[DFT (PBEsol)] polar Pca2₁ phase of ZrO2 with 6.25 cat.% Nd and compensating vacancies on 1.56% of O sites, (001)-oriented film, ε = 0% (biaxial), one Zr30Nd2O63 special quasirandom structure, monodomain, x1 along the long cell axis, x3 along P referenced to fluorite (remark: not checked against measurements): elastic modulus C11 = 337 GPa, elastic modulus C22 = 351 GPa, elastic modulus C33 = 346 GPa, elastic modulus C23 = 120 GPa, elastic modulus C13 = 110 GPa, elastic modulus C12 = 137 GPa
[HSE06 hybrid DFT] Y/P co-substituted Pca2₁ Hf0.5Zr0.5O2 (Y on 3.12% of cation sites, P on 3.12% of cation sites), stress-free, one Hf15Zr15YPO64 SQS, monodomain, 1 = long axis, 3 = polarization direction with fluorite as the nonpolar reference (remark: not checked against measurements): elastic modulus C11 = 319 GPa, elastic modulus C22 = 373 GPa, elastic modulus C33 = 370 GPa, elastic modulus C23 = 132 GPa, elastic modulus C13 = 100 GPa, elastic modulus C12 = 123 GPa
[DFT (PBEsol)] polar orthorhombic (Pca21) Hf0.5Zr0.5O2 with Sc on 12.5% of the cation sites and Mo on 6.25% of the cation sites, stress-free, one quasi-random Hf13Zr13Sc4Mo2O64 cell, single domain, axis 1 the long one and 3 along the polarization as counted from fluorite (remark: not checked against measurements): elastic modulus C11 = 313 GPa, elastic modulus C22 = 350 GPa, elastic modulus C33 = 355 GPa, elastic modulus C23 = 114 GPa, elastic modulus C13 = 89 GPa, elastic modulus C12 = 116 GPa
[DFT-LDA] polar Pca2₁ phase of ZrO2 with 3.12 cat.% Zn and compensating vacancies on 1.56% of O sites, (001)-oriented film, ε = +2% (biaxial), one Zr31ZnO63 special quasirandom structure, monodomain, x1 along the long cell axis, x3 along P referenced to fluorite (remark: not checked against measurements): elastic modulus C11 = 294 GPa, elastic modulus C22 = 356 GPa, elastic modulus C33 = 338 GPa, elastic modulus C23 = 114 GPa, elastic modulus C13 = 95 GPa, elastic modulus C12 = 99 GPa